Computed values

| Formula | System | Theory | Remark | Mean bond length of F bound to 1 cation (at the face with the higher vacuum level) [Å] | Mean Bader charge of F bound to 1 cation (at the face with the higher vacuum level) [e] | Mean bond length of O bound to 3 cations (at the face with the higher vacuum level) [Å] | Mean Bader charge of O bound to 3 cations (at the face with the higher vacuum level) [e] | Mean bond length of OH bound to 2 cations (at the face with the higher vacuum level) [Å] | Mean Bader charge of OH bound to 2 cations (at the face with the higher vacuum level) [e] |
|---|---|---|---|---|---|---|---|---|---|
| a free-standing (110) film of 8 cation layers cut from monoclinic (P21/c) Hf0.5Zr0.5O2 | Hf and Zr in alternate planes, with 1 HF taken up on each face per 38 Å² cell | r²SCAN+rVV10 | not checked against measurements; sensitive to the arrangement of H | 1.94 | -0.73 | 2.10 | -1.30 | 2.15 | -0.68 |